Simulation summary

1. trigonal palladium platinum zinc telluride (PdPtZnTe₆) in P312: HSE06 electronic density of states near the Fermi level (within about 0.2 eV) 0.379 states/eV per atom
2. tetragonal Al₂Te₃ (dialuminum tritelluride) in I4₁md, ε_[110] = +3.6%, uniaxial: HSE06 computed direct gap E_g,dir 2.463 eV, total energy per atom referenced to zero strain 2.574 meV per atom, axial stress under uniaxial loading (tensile positive) 0.703 GPa; vs expt.: unstrained Al2Te3 (hexagonal, P63mc): band gap 2.2 eV
3. cubic intermetallic V₇Rh in Im3̄m: HSE06 computed band-gap energy 0.00 eV
4. monoclinic ordered Ge₂.₅Si₁.₅C₃ in Cm, (001) biaxial strain, ε = -2%: PBEsol (remark: doubtful: two programs disagree under PBEsol) total energy per atom referenced to zero strain 10.32 meV per atom